First-principles data

Formula; Space group; System; Functional; Remark; E_ZPL (electron capture, initial charge 0) [eV]; Lattice relaxation energy for electron capture by the 0 charge state [eV]; Mean energy of the phonons coupled to electron capture by a center of charge 0 [meV]; Lower-bound Huang-Rhys factor for capture of an electron by the defect with charge 0; Classical energy barrier to non-radiative electron capture by the defect in charge state 0 [eV]; PL peak position for radiative electron capture by the 0 charge state [eV]
Ca2BiVO6; Cmc21; Si(V) center; r²SCAN with HSE06 band edges; further charges may be stable; 3.45; 1.32; 61; 21.8; 0.86; 2.13